Simulation summary

Formula & Symmetry & Theory & Result \\
\hline
ScNb2Pt9 & P4/mmm, no. 123 & r2SCAN meta-GGA & formation energy per atom -0.8 eV atom⁻¹ \\
Hf2MnFe5B2 & P4/mbm, no. 127 & r2SCAN meta-GGA & Hf 5d partial density of states at the Fermi level per eV per Hf atom 0.20; Mn 3d partial density of states at the Fermi level per eV per Mn atom 0.30; Fe 3d partial density of states at the Fermi level per eV per Fe atom 0.73; B 2p partial density of states at the Fermi level per eV per B atom 0.099 \\
La2FeC & Immm & r²SCAN+rVV10 & mean La Bader volume 33.0 Å³; mean Fe Bader volume 22.1 Å³; mean C Bader volume 13.6 Å³ \\
C14H13N3 & P-1, no. 2 & r²SCAN + SOC & r2SCAN+SOC band gap 2.56 eV \\
BaNp2F8 & C2/m & r²SCAN+U & formation energy per atom -4.2 eV atom⁻¹ \\
NaZn5 & P6/mmm, no. 191 & r2SCAN meta-GGA & Re ε_r at 633 nm wavelength -17; ε_2 at 633 nm 12 \\
YSc4Zn5 & P4/mmm & r2SCAN meta-GGA & formation energy per atom -0.4 eV atom⁻¹ \\
Li2RhSi2 & R-3m, no. 166 & r2SCAN meta-GGA & average Bader charge of Li 0.84 e; average Bader charge of Rh -1.40 e; average Bader charge of Si -0.14 e \\
Rb5GaBr6 & C2/m, no. 12 & r²SCAN+rVV10 & VB1–VB2 splitting 0.88 eV \\
Sn6Te5S & C2/m, no. 12 & r²SCAN+rVV10 & C11 87.4 GPa; C12 21.1 GPa; C13 35.5 GPa; C22 84.2 GPa; C23 36.4 GPa; C33 72.3 GPa \\
Li8TcO6 & R-3, no. 148 & r2SCAN meta-GGA & EFG V_zz (Tc) -1.09 ×10²¹ V/m²; electric field gradient asymmetry η at the technetium nucleus 0.04; Tc quadrupolar coupling magnitude 3.40 MHz; Tc NQR frequency ν_NQR (highest line) 0.567 MHz; EFG V_zz (O) 4.74 ×10²¹ V/m²; electric field gradient asymmetry η at the oxygen nucleus 0.21 \\
Rb2BiTe2 & Cmc21 & r²SCAN+rVV10 & EFG V_zz (Bi) -78.1 ×10²¹ V/m²; electric field gradient asymmetry η at the bismuth nucleus 0.03; Bi quadrupolar coupling magnitude 797 MHz; Bi NQR frequency ν_NQR (highest line) 133 MHz \\
La2YIr4Ge3 & P-4m2 & r2SCAN meta-GGA & CIELAB lightness L* 74; a* value -5; b* coordinate in CIELAB colour space 1; CIELAB chroma C* 5 \\
TaNb(PO4)3 & R3c, no. 161 & r2SCAN meta-GGA & Nb quadrupolar coupling magnitude 99.1 MHz; Nb NQR frequency ν_NQR (highest line) 16.5 MHz; EFG V_zz (P) -2.07 ×10²¹ V/m²; electric field gradient asymmetry η at the phosphorus nucleus 0.13 \\
Ga2SiTe & I-42d, no. 122 & r²SCAN+rVV10 & VB1–VB2 splitting 0.00 eV \\
La7BBr12 & R-3, no. 148 & HSE06 hybrid DFT & theoretical smallest direct gap 0.44 eV \\